Computed values

With rev-vdW-DF2, we obtain for MoCl$_{5}$ adsorbed on the bare (111) facet of Pt (adsorbed without dissociation, 0.94/nm²) a closest bonding distance of adsorbate Mo to surface Pt of 2.46 Å.